PBEsol gives the band of the bend of SiH bonded to three Si (4 modes per cell) at the reacting site after the step H* + H* → H2(g) (with one atom from each of two neighbouring top atoms that aren't dimerised (SiH-H and SiH-H); each site atom also has an outer H) on H-covered Si(001)-2×1 (2.4 nm² cell) (remark: not checked against measurements; the product may have lower forms) a surface-normal component of the infrared intensity per cell of 0.3 km/mol.
r2SCAN+rVV10 predicts that the band of the antisymmetric deformation of CH3 bonded to Si (6 modes per cell) at the reacting site after the step SiMe3(NMe2) → SiMe3* + NMe2* on pristine m-HfO$_{2}$($\bar{1}$11) surface (1.3 nm² cell) (remark: not checked against measurements; the product may have lower forms) has a surface-normal component of the infrared intensity per cell of 5.7 km/mol.
PBEsol gives the band of the Si-N stretch of NH2 bonded to Si (mixed with the motion of the slab's own bonds; one mode per cell) at the reacting site before the step N-H* + SiMe3(NMe2) → N-SiMe3* + HNMe2 on low-cristobalite SiO$_{2}$(101) (NH$_{2}$ coverage: 4.9 nm⁻²) (1.6 nm² cell) (remark: not checked against measurements; one of several forms of this termination; rough, from few k-points) an IR intensity per cell summed over both in-plane directions of 38 km/mol.
rev-vdW-DF2 predicts that the band of the antisymmetric deformation of CH3 bonded to Si (4 modes per cell) at the reacting site after the step N-H* + SiMe3Cl → N-SiMe2Cl* + CH4 on (0001) face of beta-Si$_{3}$N$_{4}$ carrying 6.0 NH$_{2}$ sites and 6.0 NH sites per nm² (1.5 nm² cell) (remark: not checked against measurements; the product may have lower forms) has a surface-normal component of the infrared intensity per cell of 6.2 km/mol.
r2SCAN+rVV10 gives the band of the antisymmetric deformation of CH3 bonded to C (mixed with the scissor of CH2 bonded to C and N; 5 modes per cell) at the reacting site after the step Ge-H* + Hf(NEtMe)4 → Ge-Hf(NEtMe)3* + HNEtMe on Ge(100)-(2×1), with one H on each dimer atom (1.3 nm² cell) (remark: not checked against measurements; this method's intensities are noisy on Si and Ge, and weak ones by twofold or more; the product may have lower forms) a surface-normal component of the infrared intensity per cell of 15 km/mol.
r2SCAN+rVV10 gives the band of the rock of CH3 bonded to Si (mixed with the bend of OH bonded to two Al; the higher in wavenumber of 2 such; 4 modes per cell) at the reacting site after the step O-H* + SiMe2(NMe2)2 → O-SiMe2(NMe2)* + HNMe2 on (0001)-oriented α-Al$_{2}$O$_{3}$ with a hydroxylated surface (15.3 bridging OH sites/nm²) (1.4 nm² cell) (remark: not checked against measurements; the product may have lower forms) a surface-normal component of the infrared intensity per cell of 12 km/mol.
PBEsol predicts that the band of the rock of CH3 bonded to Si (the highest in wavenumber of 3 such; 3 modes per cell) at the reacting site after the step O-H* + SiMe3(NMe2) → O-SiMe3* + HNMe2 on hydroxylated MgO(111), with 13.1 bridging OH per nm² (0.9 nm² cell) (remark: not checked against measurements; the product may have lower forms) has a surface-normal component of the infrared intensity per cell of 0.2 km/mol.